| compound | symmetry | method | cell volume per atom [Å³ per atom] |
|---|---|---|---|
| Hf2TiGeO8 | Cmmm | r2SCAN meta-GGA | 11.2 |